DFT results

[HSE06//r²SCAN+rVV10] HCl/anatase-TiO2(001) (coverage 0.8 nm⁻², clean starting surface), 1.28 nm^2 surface supercell (remark: a rebuilt layer, which a real surface needn't reach; the starting surface has a lower form): vacuum level offset between the modified and unmodified surfaces (modified minus unmodified), referenced to the bulk-like region of the slab = 0.57 eV
[r²SCAN+rVV10] rearranged configuration of clean monoclinic ZrO2(001) after HBr adsorption at 8.4 molecules/nm², 1.07 nm^2 surface supercell (remark: a rebuilt layer, which a real surface needn't reach): vacuum level offset between the modified and unmodified surfaces (modified minus unmodified), referenced to the bulk-like region of the slab = 0.51 eV
[rev-vdW-DF2//r²SCAN+rVV10] initially bare GaN(10-10), after replacing 2 N by 3 O at 3.0 places per nm², 0.99 nm^2 surface supercell: vacuum level offset between the modified and unmodified surfaces (modified minus unmodified), referenced to the bulk-like region of the slab = 1.37 eV
[rev-vdW-DF2//r²SCAN+rVV10] H-terminated Ge(111) (one H per top Ge atom) with 7.2 H per nm² replaced by F, 1.25 nm^2 surface supercell (remark: r2SCAN+rVV10 missed its lab check on level shifts): vacuum level offset between the modified and unmodified surfaces (modified minus unmodified), referenced to the bulk-like region of the slab = 2.72 eV